Computed values

Q: What does transition-state theory on r2SCAN+rVV10 give for the reaction O-H* + Mo(NtBu)2(NMe2)2 → O-Mo(NtBu)2(NMe2)* + HNMe2 (Mo(NtBu)2(NMe2)2 = bis(tert-butylimido)bis(dimethylamido)molybdenum) on amorphous SiO2 with 4.1 OH per 100 Å² of surface (1.45 nm² cell, gas at 10 Pa) (remark: this method missed its lab check on sticking probabilities; an upper limit; no saddle was found; one patch of a glass that a learned potential made; the slab has a lower form)?
A: The log10 of the reaction probability per collision (250 °C) is 0.0.

Task: estimate the LAK on r2SCAN geometries result for an O atom (bonded to 1 In, 1 Ga and 1 Zn at 1.83 to 2.16 Å) in glassy InGaZnO4 (defect-free, quenched sample 2) (remark: such values missed their lab check; a learned potential made the glass).
Answer: quadrupole coupling C_Q of ¹⁷O 4.46 MHz

Q: What does harmonic transition-state theory on optB88-vdW//rev-vdW-DF2 give for the reaction Mo((CH3)3CN)2(N(CH3)2)2* → Mo((CH3)3CN)(N(CH3)2)2* + (CH3)3CN* on Mo(110) precovered with 9.1 NH per nm² (1.75 nm² cell) (remark: the same calculation in rev-vdW-DF2 missed its lab check on clean surfaces' barriers; the layer rearranges into a higher form than its reference, and a lower one may exist; may be too fast, as any rise to the separated fragments isn't counted)?
A: The log10 of the reaction probability per collision from the gas (300 °C, if the layer doesn't block it) is -16.3.

Task: estimate the B2GP-PLYP-D3(BJ)//ωB97X-D3(BJ) result for the gas-phase dissociative ionization e⁻ + BH(NHMe)2 → B(NHMe)2 + H⁺ + 2 e⁻ (remark: not checked against measurements).
Answer: thermochemical threshold energy at 0 K 18.09 eV

Task: estimate the ωB97X-D3(BJ) result for gaseous NbO2⁺ (singlet, cation of: niobium dioxide).
Answer: Nb-O distance (center to ligand) 1.659 Å and O-Nb-O angle 104 degrees

Task: estimate the binary-encounter-Bethe (BEB) theory on Hartree-Fock orbitals with an ωB97M-V threshold result for gaseous Ru(CO)3(NCMe) (name: (acetonitrile)tricarbonylruthenium) (remark: not checked against measurements; Hartree-Fock's electronic state may differ from DFT's).
Answer: total electron-impact ionization cross section at 8 eV 0.166 Å², total electron-impact ionization cross section at 10 eV 0.895 Å², total electron-impact ionization cross section at 12 eV 1.90 Å², total electron-impact ionization cross section at 15 eV 3.26 Å², total electron-impact ionization cross section at 20 eV 6.41 Å² and total electron-impact ionization cross section at 30 eV 12.4 Å²

Task: estimate the DD-PBE0 on HSE06 geometries result for the F-vacancy pair (F_O–V_Al) in sapphire (alumina) (charge 0, spin 1, about C1 symmetry, nucleus: O with 4 Al at 1.86 to 2.07 Å, 2.29 Å from the atom with the most spin).
Answer: isotropic ¹⁷O hyperfine coupling a -18.4 MHz, axial ¹⁷O hyperfine coupling b (A∥ = a + 2b) -11.3 MHz, quadrupole coupling eQVzz/h of ¹⁷O 3.30 MHz and net spin on the atom (in its Voronoi cell) 0.128 electrons

Q: What does LDA give for rutile-phase TiO2 containing 1 In and 1 Ta in place of Ti atoms per 8 formula units (lowest arrangement found, stress-free, space group Cm, the ideal rutile cell's axes a ≤ b) (remark: the same calculation in r2SCAN+rVV10 missed its lab check; functionals give different space groups; the cell is polar, so this may be a frozen ferroelectric's response; undoped rutile TiO2 comes out much too soft)?
A: The soft-mode frequency along a is 34 cm-1, the soft-mode frequency along b is 34 cm-1, the soft-mode frequency along c is 93 cm-1, the soft-mode share of the ionic permittivity along a is 0.43, the soft-mode share of the ionic permittivity along b is 0.43 and the soft-mode share of the ionic permittivity along c is 0.37.